First-principles data

compound & space group & functional & result & measured \\
\hline
Pd9Te4 & P21/c & r²SCAN & shear elastic modulus 29.2 GPa; Young's modulus E 80.4 GPa; Poisson coefficient 0.38; D$_{calc}$ 10.3 g/cm^3; bulk modulus −V(∂P/∂V) 108 GPa; universal elastic anisotropy index 0.37 & density 10.64 g/cm³ (telluropalladinite, calculated from cell, X-ray) \\
C$_{12}$H$_8$CuN$_4$S$_2$ & C2/c, no. 15 & r²SCAN+rVV10 & copper site moment 0.67 μB & - \\
Ca$_4$InGe & C2/c, no. 15 & r²SCAN & Ge 4p electron count per atom (filled states) 4.0; occupied Ge 4p band centre relative to E$_F$ -1.79 eV & - \\
In$_2$Ga$_3$Bi$_2$ & C2/m, no. 12 & r²SCAN+rVV10 & ε$_1$ at 633 nm -28; imaginary part of the dielectric constant at a wavelength of 633 nm 26 & - \\
LaAgCdAs$_2$ & P3m1, no. 156 & r²SCAN & valence-band separation E$_{v1}$ − E$_{v2}$ 0.00 eV & - \\
BaAu$_{10}$In & Pmmm, no. 47 & r²SCAN & ε$_2$^inter(0.5 eV) 76; ε$_2$^inter(0.75 eV) 59; ε$_2$^inter(1 eV) 41; ε$_2$^inter(1.25 eV) 26; ε$_2$^inter(1.5 eV) 19; ε$_2$^inter(2 eV) 12 & - \\
V2Pd8Au & C2/m & r²SCAN & absolute local spin moment on V including SOC 1.52 μB & - \\
LiAgCuCl$_4$ & Imma, no. 74 & r²SCAN shifted to the HSE06 gap & calculated absorption edge offset above E$_g$ 0.15 eV; optical absorption edge at 10 μm⁻¹ (direct transitions only) 2.40 eV; direct absorption coefficient at 589 nm 1.3 per μm; limiting efficiency of a 0.5-micrometre-thick solar cell based on the direct absorption spectrum 20.0 % & - \\